DFT results

- cadmium diphosphate (Cd2P2O7) in C2/m: G₀W₀@r2SCAN calculated electronic energy gap Eg in the G0W0 approximation 6.00 eV
- Bi3TaO7 in C2221: G₀W₀@r2SCAN calculated electronic energy gap Eg in the G0W0 approximation 3.55 eV
- CaH(BH4) in Pmn21: G₀W₀@r2SCAN calculated electronic energy gap Eg in the G0W0 approximation 6.24 eV
- Sr(C3HO4N4)2·4H2O in C2/c: G₀W₀@r2SCAN calculated electronic energy gap Eg in the G0W0 approximation 4.40 eV